compound & functional & remark & migration barrier of the Pd interstitial or interstitialcy (along [001]) [eV] & migration barrier of the Pd interstitial or interstitialcy (along [1-30]) [eV] \\
\hline
Pd diffusion along the Σ5 (310)[001] symmetric tilt grain boundary in fcc Rh & RPBE & the same calculation in r2SCAN missed its lab check; may depend on the cell's width & 0.57 & 0.67 \\